Computed values

1. C$_2$SeSnTi$_4$ (P$\bar{6}$m2, no. 187): r2SCAN meta-GGA density of states within about 0.2 eV of the Fermi energy 0.432 states/eV per atom
2. AlSiY(10$\bar{1}$0) (P$\bar{6}$2m, no. 189), 6.0 Å film: r2SCAN meta-GGA density of states within about 0.2 eV of the Fermi energy 0.355 states/eV per atom
3. Ag$_3$Ga$_3$In(0001) (P6$_3$/mmc, no. 194), 4.7 Å film: r2SCAN meta-GGA (remark: doubtful) density of states within about 0.2 eV of the Fermi energy 0.356 states/eV per atom
4. Ru5Ni2 (R-3m), (10-11) surface, 11.4 Å film: r2SCAN+SOC density of states within about 0.2 eV of the Fermi energy 1.276 states/eV per atom
5. CuGe (P63/mmc), (10-10) surface, 13.1 Å film: HSE06 hybrid DFT density of states within about 0.2 eV of the Fermi energy 0.360 states/eV per atom
6. Co4Pt3Ni (Immm), (010) surface, 3.7 Å film: HSE06 hybrid DFT density of states within about 0.2 eV of the Fermi energy 0.292 states/eV per atom, spin polarization near the Fermi level -35.13 %, largest on-site spin moment 2.406 μB
7. C$_2$Ge$_3$Si$_3$Sn$_2$ (I$\bar{4}$m2, no. 119): vdW-DF3-opt1 density of states within about 0.2 eV of the Fermi energy 0.142 states/eV per atom
8. MnMoSc$_2$(110) (P4mm, no. 99), 6.4 Å film: r2SCAN+rVV10 density of states within about 0.2 eV of the Fermi energy 0.898 states/eV per atom